Simulation summary

[r2SCAN+U] double perovskite BaYMn2O6 (space group C2/m): μ0M = 0.70 T, spin polarization at the Fermi level = 100 %
[r2SCAN+rVV10] Au2BiTe (space group R-3m): ρλ product along the least favorable axis = 9.97 ×10⁻¹⁶ Ω m²